crystal  space group  method  direct-transition absorption onset at α = 1 × 10⁴ cm⁻¹ [eV]  calculated absorption edge offset above Eg [eV]  direct-transition absorption onset at α = 10 × 10⁴ cm⁻¹ [eV]  α_dir(589 nm) [per μm]  ideal solar conversion efficiency of a 0.5 micron thick PV cell without phonon-assisted absorption [%]
RbK2CeI6  R3  r2SCAN+U shifted to the HSE06 gap  5.12  0.68  5.91  0.00  0.0
C10H10Cl2N2Si  P-1  r2SCAN+rVV10 shifted to the HSE06 gap  3.69  0.12  3.97  0.00  0.6